First-principles data

HISS predicts that ScLa2Y in I-4m2 has a V/N of 34.8 Å3/atom.